Calculated properties

Crystal, System, Theory, Remark, Result
Al1 N1, "Zn-for-Al substitution paired with a Si-for-Al substitution, q = 0", r2SCAN meta-GGA, -, net Bader charge of one nitrogen atom located 1.1 Å from the centre of the defect -2.27 e; mean Bader charge per atom for 2 N atoms lying 2.4 Å from the defect center -2.40 e; net Bader charge of one nitrogen atom located 2.5 Å from the centre of the defect -2.25 e; net Bader charge of one nitrogen atom located 2.6 Å from the centre of the defect -2.26 e; net Bader charge of one aluminum atom located 2.6 Å from the centre of the defect 2.41 e; net Bader charge of one aluminum atom located 2.7 Å from the centre of the defect 2.41 e
α-cristobalite SiO2(101) slab carrying 4.9 NH2 per nm² of surface, "surface N atom (bonded to H and Si, and to Si of the adsorbate; donating an H bond to N; level with the adsorbate-free surface's top heavy atom) beside the adsorbed product of the step N-H* + Si2Cl6 → N-Si(SiCl3)Cl2* + HCl (SiCl3 = trichlorosilyl), θ = 0.61 nm⁻²", r²SCAN on r²SCAN+rVV10 geometries, "one of several forms of this termination; the surface is metastable, as it has a lower form; the product may have lower forms", "ground-state Bader charge of N -2.01 e; net Bader charge of the core-ionized nitrogen atom, core-hole charge included -1.60 e"